First-principles data

Ge on Si's site next to vanadium (V, which isn't a vacancy) on Si's site in 4H-SiC (P63mc) (4H polytype, charge 0, spin 1/2, on the hexagonal site of Si and the quasi-cubic site of Si, about Cs symmetry, nucleus: V with 4 C at 1.95 to 1.98 Å, part of the defect and with the most spin) was studied in DD-PBE0 on HSE06 geometries (remark: not checked against measurements), where its quadrupole coupling eQVzz/h of ⁵¹V equals -6.35 MHz.